First-principles data

Formula  Symmetry  System  Functional  Remark  Result
ordered Zr0.5Ti0.5S1.5Se0.5  P3m1, no. 156  substitutional antimony on the sulfur site (site 3 of 3), 1/12 substitution  r2SCAN+rVV10  -  calculated gap between filled and empty levels 0.000 eV
marcasite-type ruthenium diantimonide  Pnnm, no. 58  substitutional silver on the ruthenium site, 1/8 substitution  HSE  doubtful: the moment doesn't fit the electron count, so bands are partly filled on this k-mesh  calculated gap between filled and empty levels 0.000 eV; net spin moment of the cell 0.750 μB; largest spin moment on one atom 0.424 μB
cuprous oxide (Cu2O)  Pn-3m, no. 224  neutral native oxygen interstitial, 24-atom supercell  GGA-PBE  doubtful: the moment doesn't fit the electron count, so bands are partly filled on this k-mesh  calculated gap between filled and empty levels 0.000 eV
ordered W0.25Mo0.75S2  P-6m2, no. 187  substitutional arsenic on the sulfur site (site 4 of 4), 1/24 substitution  LDA  -  calculated gap between filled and empty levels 0.000 eV
ordered Ta0.5Nb0.5P2  Cm, no. 8  neutral tantalum-on-niobium antisite, 36-atom supercell  TPSS  -  calculated gap between filled and empty levels 0.000 eV
Cd2Sn2SSe3  R3m  neutral Cd interstitial, 32-atom cell  GGA-PBE  -  calculated gap between filled and empty levels 0.000 eV
ordered SrIn0.5Al3.5  C2, no. 5  neutral hydrogen at an interstitial site, 30-atom supercell  r²SCAN  -  calculated gap between filled and empty levels 0.000 eV
BiSbSeTe2  P2_1/m, no. 11  substitutional arsenic on the tellurium site (next to 2 Bi and 1 Sb), As doping level: 25%  LDA (VWN)  -  calculated gap between filled and empty levels 0.000 eV